Simulation summary

Calculations on double perovskite Ca2InNbO6 with r2SCAN+D3 yield a lattice constant a of 5.493 Å, a lattice parameter b of 5.708 Å, a c-axis length of 9.627 Å and a lattice angle β of 124.97 °. Calculations on Cr2K3P3S12 [P2_1/c] with rVV10 (remark: it relaxed far from the starting structure; in its own antiferromagnetic order) yield a magnetization M of 0.00 Bohr magnetons per atom. Experimentally, CGeV2 (P63/mmc) has a bulk modulus of 165 GPa (MAX phase). Calculations on CGeV2 [P6_3/mmc] with BEEF-vdW yield a K0 of 178 GPa. As measured, W (Im-3m) has a bulk modulus of 310 GPa (soft). With PET-OMAD, Reuss's bound at 300 K, on a structure that the potential relaxed and DFT didn't, we obtain for W a K0 of 291 GPa.